crystal	symmetry	theory	splitting of the top two valence bands [eV]
monoclinic rubidium potassium tin oxide (RbKSnO₃)	C2/c, monoclinic	DFT-r2SCAN	0.00